{"compound": "ordered Zr0.5Ti0.5O2(100)", "space_group": "I-4m2", "system": "t_film = 3.9 Å", "method": "PBEsol", "mean nearest-neighbour (NN) spacing [Å]": 1.894, "separation of the film's two opposite outermost atomic planes [Å]": 3.202, "separation of the closest pair of atoms [Å]": 1.779}